Simulation summary

r²SCAN predicts that an In atom (bonded to 6 O at 2.13 to 2.25 Å) in amorphous oxide of In and Zn in the atomic ratio 1:3 (defect-free, melt-quenched sample 1) (remark: such values missed their lab check, which had only other elements; a learned potential made the glass) has a ¹¹⁵In quadrupolar coupling constant C_Q of 65 MHz and an asymmetry parameter η of the electric field gradient tensor of 0.88.